At the DFT (LDA) level, Fe₃SeTe₂ (space group P4mm) ([100] axis strained uniaxially by +3%) shows a density of electronic states g(E) within roughly 0.4 eV on either side of the Fermi level of 0.859 states/eV per atom, a spin polarization near EF of -4.40 % and a largest local spin magnetic moment μ_spin of 2.094 Bohr magnetons.
At the DFT-PBE level, nickeline (NiAs) (space group P63/mmc) (-2.4% biaxial strain in the (0001) plane, other dimensions held) shows a lowest optical-branch frequency at the BZ center (negative for an imaginary mode) of 135.7 cm-1.
At the DFT-r2SCAN level, a freestanding sheet of C (carbon) (both in-plane lattice constants changed by +1.6%) shows a calculated energy gap of 0.00 eV.
At the DFT-PBEsol level, a freestanding sheet of In₂Te₃ (indium(III) telluride) (both in-plane lattice constants changed by +2%) (remark: doubtful) shows a density of electronic states g(E) within roughly 0.2 eV on either side of the Fermi level of 0.419 states/eV per atom and a ΔE vs. the undeformed cell of 5.817 meV atom⁻¹.
At the DFT-PBE level, the Zr-Pd compound ZrPd₅ (space group F-43m) shows a cell length a of 7.362 Å, a ρ of 10.38 g/cc and an average nearest-neighbour interatomic distance of 2.749 Å.
According to GW (G0W0@PBE), Ca2AsCl (space group P3m1) (+3% biaxial strain in the (0001) plane, other dimensions held) has a calculated energy gap of 2.65 eV.
According to r2SCAN+SOC, the titanium niobium germanide TiNbGe₂ (space group Amm2) (+1.5% isotropic strain within the (100) plane) (remark: doubtful: it includes the strain energy of another functional's geometry) has a ΔE vs. the undeformed cell of -1.506 meV atom⁻¹.
At the DFT-PBE level, PbSnSeTe (space group P4/mmm) (-1% uniaxial strain along [110]) shows a volume of 31.9 Å^3/atom.
At the DFT-PBEsol level, LaLiOS (space group P4/nmm) shows a volume of 17.0 Å^3/atom.
According to r2SCAN+D3(BJ), Pt4Se7Te (space group Cm) (-2.4% biaxial strain in the (001) plane) has a cell length a of 10.14 Å, a b lattice parameter of 7.366 Å, a c-axis lattice parameter of 8.439 Å, a ρ of 9.793 g/cc, an average nearest-neighbour interatomic distance of 2.515 Å and a shortest Pt–neighbor distance in the first coordination shell of 2.495 Å.
According to DFT-PBE, CsKTeCl₆ (space group F-43m) has a cell length a of 10.56 Å, a ρ of 2.888 g/cc, an average nearest-neighbour interatomic distance of 2.822 Å, a shortest Cs–neighbor distance in the first coordination shell of 3.735 Å and a longest Cs–X distance (X = first-shell neighbor) of 3.735 Å.
According to PET-OMat-S (machine-learned potential), MoCoSi (space group F-43m) (-3% biaxial strain in the (001) plane) has a ΔE vs. the undeformed cell of 22.94 meV atom⁻¹ and an average in-plane normal stress (+ tensile, − compressive) of -8.759 GPa.
According to MACE-MPA-0 (machine-learned potential), the Pd-Fe compound PdFe (space group Pm-3m) (remark: not the ground state) has an E_form of 0.06 eV per atom.
At the DFT-PBE level, a sheet of CoCrS2Br2 (-0.5% biaxial strain in its plane) shows an average nearest-neighbour interatomic distance of 2.356 Å, a thickness t measured between outermost atomic centres of 5.588 Å, a shortest S–neighbor distance in the first coordination shell of 2.256 Å and a longest S–X distance (X = first-shell neighbor) of 2.366 Å.
According to Stillinger-Weber (force field), ordered HgS₀.₅Se₀.₅ (space group P-4m2) (+0.5% isotropic strain within the (001) plane) has a lowest optical-branch frequency at the BZ center (negative for an imaginary mode) of 69.80 cm-1.
At the AM05 level, the tin scandium selenide Sn₂Sc₂Se₅ (space group Cm) shows an electron band mass of 0.76 m_0.